r²SCAN molecular dynamics predicts that the recoil ejection of SiH from the surface of Si0.5Ge0.5(100) (2×1), H-capped on every dimer atom, with 1.6 nm⁻² of extra O added (SiH launched outward along the surface normal with 11.69 eV, all its atoms moving at one velocity, 2 Si-Ge and 1 Si-O surface bonds, Si 1.36 Å below the highest atom, 1.22 nm² cell at 0 K, single run) has a normal component of the SiH kinetic energy after 6.11 fs of 10.46 eV, a normal component of the SiH kinetic energy after 12.92 fs of 7.54 eV, a normal component of the SiH kinetic energy after 19.96 fs of 5.18 eV, a normal component of the SiH kinetic energy after 30.08 fs of 3.22 eV, a normal component of the SiH kinetic energy after 42.14 fs of 2.05 eV and a normal component of the SiH kinetic energy after 56.86 fs of 1.42 eV.